| formula | space group | method | remark | minimum I-O distance [angstrom] | minimum I-W distance [angstrom] | minimum O-W distance [angstrom] |
|---|---|---|---|---|---|---|
| WOI3 | Pnnm | rev-vdW-DF2 | open d shells are described poorly without a U | 3.320 | 2.668 | 1.900 |